At the r²SCAN level, the Heusler Co<sub>2</sub>GeMn (1 1 0) surface (Co2GeMn termination above Co2GeMn) shows a workfunction of 4.6 eV. According to r²SCAN, the BaMn<sub>2</sub>Sn<sub>2</sub> (0 0 1) surface (I4/mmm) (half a layer of Ba termination above Sn) has a workfunction of 2.2 eV. According to r²SCAN, the C<sub>2</sub>Sc<sub>3</sub>Sn<sub>2</sub>Zr (10-10) surface (P3m1) (Sn (out of ScZrSn) termination above 2 Sc (out of Sc<sub>2</sub>Sn) and 2 C) has a workfunction of 3.4 eV. At the r2SCAN+rVV10 level, the La<sub>6</sub>P<sub>4</sub>Sn (0 0 1) surface (Cmcm) (LaSn termination above La) shows a workfunction of 2.9 eV.